DFT (PBE) predicts that the tantalum tungsten nitride TaW2N3 (space group P-6m2) has a DOS within ~0.2 eV of E_F of 0.403 states/eV per atom.
DFT-LDA predicts that the calcium lead telluride CaPbTe2 (space group P4/mmm) (+0.8% equibiaxial strain in (001)) (remark: doubtful) has a direction-averaged hole mass m_h (harmonic mean) of 0.109 m₀.
PBE+U predicts that the rubidium manganese oxide Rb2Mn3O7 (space group P-42_1m) has a volume per atom of 19 A^3/atom.
DFT (PBEsol) gives ZnSnO3 (space group R32) (at 5 GPa) a ΔV/V_0 of -2.724 %.
DFT (PBEsol) gives Al8C3N4 (space group R-3m) (at 10 GPa) a ΔV/V_0 of -4.970 %.
PET-OMAD-S (machine-learned potential) predicts that the copper zinc zirconium sulfide Cu2ZnZrS4 (space group I-42m) has an elastic modulus C44 of 22.45 GPa.
DFT (PBEsol) gives Ga2PSb (space group P4/mmm) (lattice fixed to that of In2PSb) a calculated bandgap energy of 0.0 eV.
DFT-LDA gives PdTa2P3F3 (space group Cm) (remark: doubtful: it includes the strain energy of another functional's geometry) an E_f of -1.3 eV atom⁻¹.
PET-OMAD-S (machine-learned potential) gives the scandium indium aluminum nitride ScInAlN3 (space group Cm) a volume per atom of 13 A^3/atom.
PBE+U predicts that the barium nickel niobium oxide Ba2NiNbO6 (space group Fm-3m) has an E_f of -2.7 eV atom⁻¹.
PET-MAD-S 1.6+D3(BJ) (machine-learned potential) gives the cadmium zinc oxide CdZn2O3 (space group I-4m2) (-0.75% equibiaxial strain in (001)) an elastic strain energy of 0.329 meV atom⁻¹ and an average of the two in-plane principal stresses (tension taken as positive) of -0.545 GPa.
DFT (PBE) gives Fe3Pt2Ni7 intermetallic (space group Pmmm) (lattice fixed to that of Fe3Co2Ni7) a mean NN distance of 2.461 angstrom and a mean distance between the platinum site and the 12 closest atoms of 2.527 angstrom.